DFT results

the reaction CH3CHC(O)CCHC* + O* → CH2CHC(O)CCHC* + OH* on Mo(110); RPBE//rev-vdW-DF2 (remark: not checked against measurements); reaction energy (each species adsorbed separately): 0.80 eV
H-terminated Si(001)-(2×1) under −1.5% in-plane strain, reaction H* + H* → H2(g) (recombinative desorption) at the two atoms of one dimer (Si-H and Si-H), surface cell area 2.29 nm²; HSE06-D3(BJ)//r²SCAN+rVV10 (remark: not checked against measurements); reaction energy (to the separated products): 2.20 eV; reaction energy (to the adsorbed products, before desorption): 2.12 eV; desorption energy of the gaseous product: 0.09 eV
reaction Ru(dmbd)* → Ru(CH3C(CH)C(CH2)CH3)* + H* on Ru(10-11), dmbd: 2,3-dimethylbutadiene; RPBE//rev-vdW-DF2 (remark: this method puts whole depositions too far uphill); reaction energy (each species adsorbed separately): -0.28 eV
amorphous Si30B8O72 (borosilicate glass, 4 B : 15 Si), reaction B-O + NH3 → B-NH2 + H-O of one molecule with one B-O bond, single site picked for low TS energy, d(B–O) = 1.37 Å, attacked B coordination 3 O, leaving O coordination 1 B + 1 Si, ∠B–O–Si = 124°; PBE0-D3(BJ) on r²SCAN+rVV10 geometries (remark: the same calculation in r2SCAN+rVV10 missed its lab check on reaction energies; the glass is a bond-switching model); reaction energy (from the free gas and the empty glass, negative if favourable): -0.44 eV
a-HfO2 with an OH site density of 6.7 sites/nm², reaction CH3O3S* + H2O → MeSO3H + OH* at a full inhibitor layer of methanesulfonic acid (bound by MeSO3H + OH* → CH3SO3* + H2O; 4.2 per nm²), 1.19 nm² surface unit cell; ωB97M-V//r²SCAN+rVV10 (remark: r2SCAN+rVV10 missed its lab check on layers' densities and losses; one patch of a glass that a learned potential made); reaction energy (from the separated reactants to the separated products): 1.19 eV
the reaction SiCH3* → CH3* + Si* on Ir(111); rev-vdW-DF2 (remark: not checked against measurements); reaction energy (each species adsorbed separately): 0.75 eV
reaction Rh(MeCp)(chd)* → Rh(MeCp)* + chd* on Rh(111), chd: 1,3-cyclohexadiene; optB88-vdW//rev-vdW-DF2 (remark: this method puts whole depositions too far uphill); reaction energy (each species adsorbed separately): -2.17 eV
MoOI4* → MoOI3* + I* on the Si-terminated tetragonal MoSi2(112) surface; RPBE//rev-vdW-DF2 (remark: this method puts whole depositions too far uphill; the surface itself rearranges); reaction energy (each species adsorbed separately): -1.13 eV
pristine Cu(100), reaction SiMe3(NMe2) → C5H14NSi* + H* (by C-H scission; SiMe3(NMe2) = (dimethylamino)trimethylsilane), 1.01 nm² surface unit cell; RPBE//r²SCAN+rVV10 (remark: not checked against measurements); reaction energy (from the separated reactants to the adsorbed products): 1.46 eV
low-cristobalite SiO2(101) with 4.9 single silanol groups per square nanometre, reaction O-Hf(NEt2)3* → O-HfH(NEt2)2* + EtN=CHMe (β-hydride elimination; following O-H* + Hf(NEt2)4 → O-Hf(NEt2)3* + HNEt2; the grafted Hf is bonded to one O and one OH of the surface), surface cell area 1.63 nm²; ωB97M-V//r²SCAN+rVV10 (remark: not checked against measurements; other bonds change too); reaction energy (to the adsorbed products, before desorption): 1.69 eV
*CH2CNCH2 → *CH2CN + *CH2 on the Si-terminated (111) facet of NiSi2; rev-vdW-DF2 (remark: not checked against measurements); reaction energy (each species adsorbed separately): 0.07 eV
reaction TaCp(CO)3* → Ta(CO)3* + (Cp)* on Al-terminated Al3Ta(110); RPBE//rev-vdW-DF2 (remark: this method puts whole depositions too far uphill); reaction energy (each species adsorbed separately): -0.37 eV
reaction Ti(N(CH3)2)2(Cp)* → Ti(N(CH3)2)(Cp)* + N(CH3)2* on N/Ti-terminated TiN(100); RPBE//rev-vdW-DF2 (remark: this method puts whole depositions too far uphill); reaction energy (each species adsorbed separately): 0.03 eV
W(110) surface reaction Si(CH3)3(N(CH3)2) → Si(CH3)3 + N(CH3)2 (all species adsorbed); rev-vdW-DF2 (remark: not checked against measurements); reaction energy (each species adsorbed separately): -1.14 eV
the reaction Ir(C2H4)(CO)3* → Ir(CO)3* + C2H4* on Al/Ir-terminated IrAl(110); r²SCAN+rVV10//rev-vdW-DF2 (remark: this method puts whole depositions too far uphill); reaction energy (each species adsorbed separately): -0.49 eV
amorphous Si3N4 with 4.3×10¹⁴ cm⁻² NH2 and 4.3×10¹⁴ cm⁻² NH, reaction [C4H11O3Si]* + Mo(CO)6 → [C4H11O3Si]Mo(CO)5* + CO at a full inhibitor layer of butyltrihydroxysilane (bound by Si(nBu)(OH)3 + NH2* → SiC4H11O3* + NH3; 3.4 per nm²), less one molecule per cell,, 1.16 nm² surface unit cell; r²SCAN+rVV10 (remark: not checked against measurements; its edge-sharing tetrahedra may be unusually reactive; one patch of a glass that a learned potential made; the reference layer relaxed to a lower form; the separated products may be too high; the slab has a lower form); reaction energy (from the separated reactants to the separated products): 0.33 eV